Computed values

At the HSE06 level, the (110) surface of V5Ir4Pt (P4/mmm) (7.7 Å film) shows a density of states within about 0.2 eV of the Fermi level of 0.792 states/eV per atom. According to LDA, CsIn3 (I-4m2, No. 119) has a density of states within about 0.4 eV of the Fermi level of 0.163 states/eV per atom.